When a Ga atom (bonded to 4 O; 3.96 Å from the defect) at an O vacancy holding two H (charge 0; as two H on metals; the missing O was bonded to 3 In and 1 Ga; nearest metals Ga at 1.9 Å, In at 2.3 Å, In at 2.4 Å, In at 2.8 Å and In at 3.6 Å) in low-density a-InGaZnO4 (ρ = 5.53 g/cm³) is calculated with LAK on r2SCAN geometries (remark: such values missed their lab check; a learned potential made the glass; includes a lasting rearrangement of the glass), the gallium-71 quadrupolar coupling C_Q is 10.9 MHz.